KC3ON4H in C2/c, No. 15 was studied in PBE0, where its calculated least direct gap equals 4.71 eV, its density equals 1.96 g/cm³ and its energy above competing phases equals 46 meV/atom.

Within HSE, alpha-O2Pb in Pbcn, No. 60 is found to have a calculated least direct gap of 0.29 eV and a density of 9.81 g/cm³. When it is measured, the density is 9.67 g/cm³ (α).

Within r2SCANh, RbHfAsSe in P21/m is found to have a calculated least direct gap of 1.13 eV, a calculated band gap with spin-orbit coupling of 0.96 eV, a density of 6.36 g/cm³ and an energy above competing phases of 42 meV/atom.

Within HSE, KAl3O5 in P212121 is found to have a calculated least direct gap of 5.75 eV.